Computed values

crystal & symmetry & functional & result \\
\hline
chalcostibite CuSbS2 & - & r2SCAN+rVV10 & Bader volume averaged over Cu sites 13.2 Å3; Bader volume averaged over Sb sites 21.8 Å3; Bader volume averaged over S sites 23.6 Å3 \\
La6SnSe5 & #12 & r2SCAN+rVV10 & Bader volume averaged over La sites 23.9 Å3; Bader volume averaged over Sn sites 41.8 Å3; Bader volume averaged over Se sites 33.5 Å3 \\
ThTi2O6 & C2/c & r²SCAN & Bader volume averaged over Th sites 17.3 Å3; Bader volume averaged over Ti sites 6.8 Å3; Bader volume averaged over O sites 13.1 Å3 \\
Na2LiCrH6 & #225 & r²SCAN & Bader volume averaged over Na sites 9.0 Å3; Bader volume averaged over Li sites 3.5 Å3; Bader volume averaged over Cr sites 11.1 Å3; Bader volume averaged over H sites 10.8 Å3 \\
Cs2CeGe2O6 & #166 & r2SCAN+U & Bader volume averaged over Cs sites 31.9 Å3; Bader volume averaged over Ce sites 15.9 Å3; Bader volume averaged over Ge sites 11.3 Å3; Bader volume averaged over O sites 16.3 Å3 \\
Cr2Fe5 & #139 & r²SCAN & Bader volume averaged over Cr sites 12.1 Å3; Bader volume averaged over Fe sites 12.1 Å3 \\
Cu3Co3Te2O16 & #1 & r2SCAN+U & Bader volume averaged over Cu sites 7.4 Å3; Bader volume averaged over Co sites 7.1 Å3; Bader volume averaged over Te sites 8.9 Å3; Bader volume averaged over O sites 12.0 Å3 \\
RbCeZn2Br8 & #148 & r2SCAN+U & Bader volume averaged over Rb sites 33.5 Å3; Bader volume averaged over Ce sites 21.3 Å3; Bader volume averaged over Zn sites 13.9 Å3; Bader volume averaged over Br sites 40.3 Å3 \\
CrPt9Sn2 & #123 & r²SCAN & Bader volume averaged over Cr sites 9.6 Å3; Bader volume averaged over Pt sites 17.0 Å3; Bader volume averaged over Sn sites 13.4 Å3 \\
Y7InSe5 & #63 & r2SCAN+rVV10 & Bader volume averaged over Y sites 18.2 Å3; Bader volume averaged over In sites 44.6 Å3; Bader volume averaged over Se sites 31.3 Å3 \\
Rb2MgPaSe4 & #10 & r2SCAN+rVV10 & Bader volume averaged over Rb sites 28.1 Å3; Bader volume averaged over Mg sites 6.7 Å3; Bader volume averaged over Pa sites 21.5 Å3; Bader volume averaged over Se sites 38.3 Å3 \\
C5H4N4S & #72 & r2SCAN+rVV10 & Bader volume averaged over C sites 8.2 Å3; Bader volume averaged over H sites 4.4 Å3; Bader volume averaged over N sites 14.0 Å3; Bader volume averaged over S sites 34.5 Å3 \\
Zr6Zn2In & #71 & r²SCAN & Bader volume averaged over Zr sites 20.0 Å3; Bader volume averaged over Zn sites 21.5 Å3; Bader volume averaged over In sites 28.7 Å3 \\
TmRuGa3 & #221 & r²SCAN & Bader volume averaged over Tm sites 14.7 Å3; Bader volume averaged over Ru sites 19.6 Å3; Bader volume averaged over Ga sites 16.8 Å3 \\
Y3Sn5Bi2 & Cmmm & r2SCAN+rVV10 & Bader volume averaged over Y sites 17.5 Å3; Bader volume averaged over Sn sites 30.7 Å3; Bader volume averaged over Bi sites 31.5 Å3 \\
ZrNi12In3 & #123 & r²SCAN & Bader volume averaged over Zr sites 11.9 Å3; Bader volume averaged over Ni sites 12.4 Å3; Bader volume averaged over In sites 14.1 Å3 \\